Simulation summary

Ti2AlN (P63/mmc), interstitial H, most stable site, H taken from H2 gas
functional: PBEsol on rescaled r2SCAN geometries
remark: not checked against measurements
solution energy (without zero-point energy): -0.09 eV
solution energy (with zero-point energy from r2SCAN): -0.05 eV

organosilicate glass (SiCOH) with one methyl group to three Si (modelled as Si30C10O55H30), one N2 molecule, at one cell's lowest site, centred 3.24 Å from the nearest atom of the undisturbed glass, closest contact N to H 2.99 Å
functional: rev-vdW-DF2 on r2SCAN+rVV10 geometries
remark: not checked against measurements; the glass is a bond-switching model
solution energy (from the free gas, negative if bound): -0.29 eV

an extra In atom in amorphous SiOₓ with x = 1.5, charge +3, Fermi level at mid-gap, mean over cells' lowest sites
functional: DD-PBE0 on r2SCAN geometries
remark: not checked against measurements; the glass is a bond-switching model
solution energy (against a free In atom): 3.57 eV

indium interstitial in amorphous hydrogenated silicon, 10 at.% hydrogen, charge +2, Fermi level at mid-gap, mean over cells' lowest sites
functional: r2SCAN+rVV10 on r2SCAN geometries
remark: not checked against measurements; a learned potential made the glass; charge or spin leaves the guest in some cells; the glass settled further in some cells
solution energy (against bulk In): 0.93 eV
solution energy (against a free In atom): -1.71 eV

amorphous organosilicate dielectric (SiCOH) averaging 0.67 methyl groups per silicon atom (simulated as Si27C18O45H54), one Ar atom, at one cell's lowest site, centred 2.79 Å from the nearest atom of the undisturbed glass, closest contact Ar to H 2.89 Å
functional: r2SCAN+rVV10
remark: not checked against measurements; the glass is a bond-switching model
solution energy (from the free gas, negative if bound): -0.26 eV
zero-point correction to the solution energy: 0.01 eV

amorphous C96H54 (a-C:H, [H] = 36 at.%), one Ar atom, at one cell's lowest site, centred 2.8 Å from the nearest atom of the undisturbed glass, closest contact Ar to H 2.80 Å
functional: rev-vdW-DF2 on r2SCAN+rVV10 geometries
remark: not checked against measurements; the glass is a bond-switching model
solution energy (from the free gas, negative if bound): -0.27 eV

amorphous SiC:H with a hydrogen content of 42 at.% (simulation cell Si40C44H60), one CO2 molecule, at one cell's lowest site, centred 2.49 Å from the nearest atom of the undisturbed glass, closest contact O to H 2.32 Å
functional: r2SCAN+rVV10
remark: not checked against measurements; the glass is a bond-switching model; for the intact gas, which may also react with the glass
solution energy (from the free gas, negative if bound): -0.38 eV
zero-point correction to the solution energy: 0.03 eV

AlNi (Pm-3m), Ru replacing Ni
functional: r²SCAN
remark: not checked against measurements
solution energy (against bulk Ru and bulk Ni): -0.09 eV